{"formula": "HfRh2Al5", "sg": "Cm, monoclinic", "xc": "r²SCAN", "atomic volume [Å³/atom]": 15.6}
{"formula": "C4GeSi7", "sg": "P3m1, trigonal", "xc": "r²SCAN", "atomic volume [Å³/atom]": 14.4}
{"formula": "Ag3POS3", "sg": "Cm", "xc": "HSE", "atomic volume [Å³/atom]": 20.9}
{"formula": "Hf2Ir3Ni3", "sg": "Pmmm, orthorhombic", "case": "(010)-plane biaxial strain: +0.75%", "xc": "GGA-PBEsol", "atomic volume [Å³/atom]": 14.0}